Computed values

formula & symmetry & system & method & remark & result \\
\hline
rock-salt hafnium(III) nitride & #225 & - & r²SCAN + Boltzmann transport & this method missed its lab check & electron mean free path at 295 K, as ρλ over the phonon-limited resistivity 4.29 nm; current-weighted electron mean free path at 295 K 4.43 nm \\
HF-promoted aqueous-phase hydrolysis of the Si-O linkage in the Si(OH)3-OSi(OH)3 cluster representing SiO2 & - & 3 further explicit waters, etchant at 1 mol/L, associative path & ωB97M-V/C-PCM//B3LYP-D4 & this method missed its lab check & Gibbs energy of the reactant complex relative to the separated reactants (25 °C) 19.1 kJ/mol; Gibbs energy of the first transition state relative to the separated reactants (Si-O forms and 2 H transfers, 25 °C) 92.0 kJ/mol; Gibbs energy of the intermediate relative to the separated reactants (adduct, 25 °C) 77.6 kJ/mol; Gibbs energy of the second transition state relative to the separated reactants (Si-O breaks and 2 H transfers, 25 °C) 98.0 kJ/mol; Gibbs energy of the product complex relative to the separated reactants (25 °C) 28.6 kJ/mol \\
SiF4 adsorbed on Ni/Si-terminated NiSi(010) (axes b < a < c) & - & - & detailed balance with unit sticking on optB88-vdW//rev-vdW-DF2 & the same calculation in rev-vdW-DF2 missed its lab check on binding energies & log10 of the desorption rate constant in s⁻¹ (200 °C) 12.4; log10 of the desorption rate constant in s⁻¹ (300 °C) 12.7; log10 of the desorption rate constant in s⁻¹ (400 °C) 12.9 \\
vapor-phase conversion of SiHCl3 and CH3 into SiCl3 and CH4 by an abstraction mechanism & - & - & ωB97X-D3(BJ) & - & Si-H distance (reacting bond in the first reactant) 1.47 Å; Si-H Mayer bond order (reacting bond in the first reactant) 0.94; Hirshfeld charge on the Si in the first reactant 0.35 e \\
the aqueous conversion of [Hg(NH3)(OH)(H2O)2]⁺ (distorted seesaw, singlet) to [Hg(NH3)(OH)]⁺ (linear, singlet) & - & balanced by liquid water & ωB97M-V/SMD//B3LYP-D4 with no outer waters & not checked against measurements & standard Gibbs energy change at 25 °C -7.7 kJ/mol \\
low-density amorphous structure of InGaZnO4 at 5.24 grams per cubic centimetre & - & hydroxyl's O at interstitial H (charge +1) & r²SCAN with a full core hole & such values missed their lab check; a learned potential made the glass; some sites aren't minima in HSE06; some sites include a lasting rearrangement of the glass & shift of the centroid of the O K-edge absorption (relative to the same atom without the defect, mean over 16 sites) 0.79 eV; shift of the centroid of the O K-edge absorption (relative to the same atom without the defect, lowest of 16 sites) 0.46 eV; shift of the centroid of the O K-edge absorption (relative to the same atom without the defect, highest of 16 sites) 1.09 eV; scatter (1σ) of the shift of the centroid of the O K-edge absorption (over 16 sites) 0.18 eV; shift of the centroid of the O K-edge absorption (relative to the same atom without the defect, mean over the 3 sites where it's bonded to 1 Ga and 1 Zn) 0.77 eV; shift of the centroid of the O K-edge absorption (relative to the same atom without the defect, mean over the 3 sites where it's bonded to 2 In and 1 Zn) 0.73 eV \\
V_O filled by two H in amorphous In-Ga-O, In:Ga = 3:1 & - & mean over sites & r2SCAN & a learned potential made the glass; not checked against measurements; in r2SCAN it would probably ionise first at some sites & lowest single-hop barrier (charge 0, H moves among the metals) 0.78 eV \\
Heusler Pd2HfAl & Fm-3m & - & TASK & not checked against measurements; the lattice has imaginary phonons at 295 K in one or more functionals & Fermi surface area summed over both spins 28.1 Å⁻²; mean Fermi velocity 6.11 ×10⁵ m/s; density of states at the Fermi level 0.490 states/(eV atom) \\
a free-standing (010) film of 6 cation layers cut from monoclinic (P21/c) HfO2 & - & with 1 HCl taken up on each face per 26 Å² cell & r²SCAN+rVV10 & not checked against measurements & effective coordination number in cation layer 1 (counted from the surface, mean of both faces) 6.1; effective coordination number in cation layer 2 (counted from the surface, mean of both faces) 6.7; effective coordination number in cation layer 3 (counted from the surface, mean of both faces) 6.7 \\
unterminated Ru(0001) versus AlN(0001) bearing three NH2 and one NH3 per four top-layer Al atoms (one on each atom) & - & initial uptake of bis(ethylcyclopentadienyl)ruthenium after the inhibitor acetylacetone (enol) (100 Pa; a full layer wherever it stays), precursor at 10 Pa & transition-state theory on r²SCAN+rVV10 (no better than guessing on published processes) & this method missed its lab check on sticking probabilities; first steps on ideal surfaces, not a film's selectivity; this approach missed its lab check on selectivity; uptake on AlN may be too low; uptake on Ru(0001) is rough & log10 of the uptake rate on Ru(0001) over that on AlN (150 °C) 33.4; log10 of the uptake rate on Ru(0001) over that on AlN (250 °C) 26.8; log10 of the uptake rate on Ru(0001) over that on AlN (350 °C) 22.3 \\
a-InGaZnO (In:Ga:Zn = 1:1:2) & - & Zn atom (bonded to 5 O at 2.00 to 2.25 Å), defect-free, quenched sample 4 & r²SCAN with semicore states & such values missed their lab check; a learned potential made the glass & quadrupole coupling C_Q of ⁶⁷Zn -9.5 MHz \\
elemental silicon (Si) & - & nearest-neighbor Al_Si–F_i pair, charge 0, atom: F with 1 Si at 1.69 Å and 1 Al at 1.79 Å, part of the defect & PBEsol ΔSCF on r²SCAN geometries & such values missed their lab check, which had only other elements; one k-point can split like atoms by about 0.3 eV & core-level F 1s binding-energy shift (relative to interstitial F at charge +1) -0.59 eV \\